First-principles data

crystal	space group	system	functional	remark	result
Zn<sub>3</sub>HgSeTe<sub>3</sub>	Amm2, No. 38	neutral v<sub>Te</sub> defect (next to 1 Hg and 3 Zn), 32-atom cell	hybrid DFT (HSE06)	-	theoretical width of the largest electronic gap close to E<sub>F</sub> 1.194 eV; theoretical highest occupied to lowest unoccupied eigenvalue gap 1.194 eV
AlNiNO	P4/nmm, No. 129	-	DFT (r2SCAN)	-	heat of formation -1.32 eV/atom
In2NbVO8	Amm2	-	DFT-PBEsol	-	theoretical band-gap energy 3.16 eV
CoPtSe4	C2/m	sheet, 1 layer	rev-vdW-DF2	-	average DOS within approximately ±0.2 eV of the Fermi level 0.798 states/eV per atom
orthorhombic Cu2GeSe3	Imm2	(010) surface, 11.7 Å film	r2SCAN+D3(BJ)	-	average DOS within approximately ±0.2 eV of the Fermi level 0.101 states/eV per atom
Ti<sub>2</sub>WZr<sub>2</sub>C<sub>5</sub>	R3m, No. 160	neutral v<sub>C</sub> defect (next to 3 Ti and 3 Zr), 40-atom cell	DFT (r2SCAN)	-	average DOS within approximately ±0.4 eV of the Fermi level 0.288 states/eV per atom
ScY<sub>3</sub>La<sub>3</sub>Se<sub>8</sub>	R-3m, No. 166	neutral v<sub>Se</sub> defect (5-fold site), 30-atom cell	DFT-PBEsol	-	average DOS within approximately ±0.4 eV of the Fermi level 0.527 states/eV per atom
IrCoGa2	P4/mmm	(110) surface, 6.3 Å film	HISS	doubtful	vacuum work function 4.85 eV
SnHf<sub>2</sub>N<sub>4</sub>	Cmcm, No. 63	-	PET-OMAD-S (machine-learned potential)	-	ω<sub>max</sub>(Γ) of the simulation cell 710.8 cm⁻¹
Ca<sub>6</sub>Ba	R-3, No. 148	-	PET-MAD-S 1.6 (machine-learned potential)	-	heat of formation 0.02 eV/atom
Al<sub>3</sub>Ag<sub>4</sub>	R3m, No. 160	neutral Ag<sub>i</sub> defect, 28-atom cell	DFT (r2SCAN)	-	largest displacement magnitude among host-lattice atoms 1.109 Å
Cu<sub>2</sub>Ag<sub>3</sub>	P4/nmm, No. 129	(101) face, 8.4 Å film	hybrid DFT (HSE06)	-	average DOS within approximately ±0.2 eV of the Fermi level 0.254 states/eV per atom